crystal	symmetry	system	theory	result	experimental value
CaHfPt10	#191	-	PET-OMat-S (machine-learned potential)	G_H 69.11 GPa; Young's modulus E in the Hill approximation 184.8 GPa; C11 273.2 GPa; C12 147.6 GPa; C13 127.8 GPa; C33 348.4 GPa	-
InTe	#194	at 2 GPa	PBE+D4	G_H 16.45 GPa; Young's modulus E in the Hill approximation 42.92 GPa; C11 63.32 GPa; C12 26.09 GPa; C13 21.96 GPa	-
c-ZrO2	-	-	PET-OMat-S (machine-learned potential)	G_H 104.5 GPa; Young's modulus E in the Hill approximation 273.1 GPa; C11 519.0 GPa; C12 93.87 GPa; C44 62.14 GPa	Young's modulus = 210 GPa (cubic), C11 = 410 GPa (cubic, single crystal), C12 = 110 GPa (cubic, single crystal, Y2O3-stabilised, 4-20 wt% Y2O3), C44 = 60 GPa (cubic, single crystal); ZrO2 (monoclinic, P21/c): shear modulus = 97 GPa (polycrystal, extrapolated to zero porosity)
FeNi2Cu	#160	-	EAM (force field)	G_H 60.14 GPa; Young's modulus E in the Hill approximation 158.6 GPa; C11 263.8 GPa; C12 103.1 GPa; C13 74.53 GPa; C33 281.0 GPa	-
V3Mn3Si2	#6	-	MACE-MPA-0 (machine-learned potential)	G_H 90.34 GPa; Young's modulus E in the Hill approximation 234.5 GPa	-
ordered InSb0.25P0.75	#215	-	DFT-LDA	G_H 29.22 GPa; Young's modulus E in the Hill approximation 75.92 GPa; C11 88.97 GPa; C12 49.94 GPa; C44 38.31 GPa; Poisson's ratio (Voigt–Reuss–Hill average) 0.299	-
Zn5HgSTe5	#8	-	PET-OMat-S (machine-learned potential)	G_H 20.12 GPa; Young's modulus E in the Hill approximation 52.18 GPa; Poisson's ratio (Voigt–Reuss–Hill average) 0.297; polycrystalline longitudinal sound velocity 3.492 km/s; transverse sound velocity v_t of the polycrystalline aggregate 1.877 km/s; θ_D from elastic constants 203.0 K	-
K4PtPd	#166	-	PET-OMat-S (machine-learned potential)	G_H 4.86 GPa; Young's modulus E in the Hill approximation 12.95 GPa; C11 18.34 GPa; C12 9.48 GPa; C13 10.48 GPa; C33 18.86 GPa	-
TaVC2	#187	-	PET-OMat-S (machine-learned potential)	G_H 75.89 GPa; Young's modulus E in the Hill approximation 205.3 GPa; C11 313.5 GPa; C12 265.6 GPa; C13 87.64 GPa; C33 583.0 GPa	-
ordered In0.4Ga0.2Al0.4Sb	#160	-	PET-MAD-S 1.6 (machine-learned potential)	G_H 23.48 GPa; Young's modulus E in the Hill approximation 60.24 GPa; Poisson's ratio (Voigt–Reuss–Hill average) 0.283; H_V (empirical estimate) 3.545 GPa; polycrystalline longitudinal sound velocity 3.914 km/s; transverse sound velocity v_t of the polycrystalline aggregate 2.153 km/s	-
ZrV3Si4	Pm	-	PET-OMat-S (machine-learned potential)	G_H 85.49 GPa; Young's modulus E in the Hill approximation 217.4 GPa; Poisson's ratio (Voigt–Reuss–Hill average) 0.272; polycrystalline longitudinal sound velocity 7.281 km/s; transverse sound velocity v_t of the polycrystalline aggregate 4.078 km/s; θ_D from elastic constants 555.6 K	-
Mg4AgBi2Sb3	#6	-	PET-OMAD-S (machine-learned potential)	G_H 12.13 GPa; Young's modulus E in the Hill approximation 32.96 GPa	-
ScAl2Sb3	#187	-	MACE-MPA-0 (machine-learned potential)	G_H 21.11 GPa; Young's modulus E in the Hill approximation 55.86 GPa; C11 68.53 GPa; C12 34.96 GPa; C13 46.19 GPa; C33 94.93 GPa	-
Au2In3Sb	#160	-	PET-OMAD-S (machine-learned potential)	G_H 7.06 GPa; Young's modulus E in the Hill approximation 20.49 GPa; C11 81.89 GPa; C12 68.62 GPa; C13 64.57 GPa; C33 79.71 GPa	-
Pd4GeSi	P-6	-	PET-OMAD-S (machine-learned potential)	G_H 50.58 GPa; Young's modulus E in the Hill approximation 138.5 GPa; C11 252.7 GPa; C12 160.8 GPa; C13 152.3 GPa; C33 182.9 GPa	-
Ti4TaC5	#166	-	GFN1-xTB (tight binding)	G_H 162.2 GPa; Young's modulus E in the Hill approximation 404.7 GPa; C11 490.7 GPa; C12 160.2 GPa; C13 164.1 GPa; C33 443.7 GPa	-